{"formula": "Ge2SiN4", "sg": "P21/m", "case": "+1.5% biaxial strain in the (001) plane, other dimensions held", "xc": "DFT (LDA)", "elastic strain energy [meV per atom]": 7.831, "average of the two in-plane principal stresses (tension taken as positive) [GPa]": 7.154}
{"formula": "ReO3-type AlF3", "case": "(001) plane strained biaxially by -1%", "xc": "PET-MAD-S 1.6 (machine-learned potential)", "elastic strain energy [meV per atom]": 2.580, "average of the two in-plane principal stresses (tension taken as positive) [GPa]": -3.620}
{"formula": "BFe", "sg": "Pnma, no. 62", "case": "(010) plane strained biaxially by -1%", "xc": "PET-OMat-S (machine-learned potential)", "elastic strain energy [meV per atom]": 2.180, "average of the two in-plane principal stresses (tension taken as positive) [GPa]": -4.239}
{"formula": "CdS2SeZn2", "sg": "I-4m2, no. 119", "case": "-1% strain applied along the [100] axis", "xc": "Stillinger-Weber (force field)", "elastic strain energy [meV per atom]": 0.672, "stress along the uniaxial loading direction (positive for tension) [GPa]": -0.966}
{"formula": "FeGe2", "sg": "Fmmm, no. 69", "case": "(001) plane strained biaxially by -2%", "xc": "CHGNet 0.3.0 (machine-learned potential)", "elastic strain energy [meV per atom]": 2.973, "average of the two in-plane principal stresses (tension taken as positive) [GPa]": -1.369}
{"formula": "TiCo2Al", "sg": "P4/mmm", "case": "-1.5% uniaxial strain along [001]", "xc": "EAM (force field)", "remark": "doubtful: it relaxed to a cell whose proportions differ from the given one's by over 8%", "elastic strain energy [meV per atom]": 0.472, "stress along the uniaxial loading direction (positive for tension) [GPa]": -0.814}
{"formula": "O4SiZr", "sg": "Imm2, no. 44", "case": "+2.4% shear deformation between [100] and [001]", "xc": "rigid-ion Morse (force field)", "elastic strain energy [meV per atom]": 0.664, "shear stress τ [GPa]": 0.356}
{"formula": "cubic diamond (C)", "case": "(111) plane strained biaxially by +0.75%", "xc": "PBE+D4", "elastic strain energy [meV per atom]": 2.464, "average of the two in-plane principal stresses (tension taken as positive) [GPa]": 9.132}
{"formula": "BC2N", "sg": "P222_1, no. 17", "case": "+2% strain applied along the [001] axis", "xc": "DFT (LDA)", "elastic strain energy [meV per atom]": 5.713, "stress along the uniaxial loading direction (positive for tension) [GPa]": 17.27}
{"formula": "hexagonal-diamond Ge", "sg": "P63/mmc", "case": "+1% uniaxial strain along [11-20], other dimensions held", "xc": "revPBE", "elastic strain energy [meV per atom]": 0.762, "stress along the uniaxial loading direction (positive for tension) [GPa]": 1.052}
{"formula": "ordered Ge0.25Si0.75", "sg": "P3m1, no. 156", "case": "(0001) plane strained biaxially by +1.5%", "xc": "Tersoff (force field)", "elastic strain energy [meV per atom]": 5.897, "average of the two in-plane principal stresses (tension taken as positive) [GPa]": 2.986}
{"formula": "ordered In0.5Ga0.5As0.5Sb0.5", "sg": "P3m1, no. 156", "case": "+4.5% shear deformation between [0001] and [1-100]", "xc": "optB88-vdW", "elastic strain energy [meV per atom]": 3.741, "shear stress τ [GPa]": 0.900}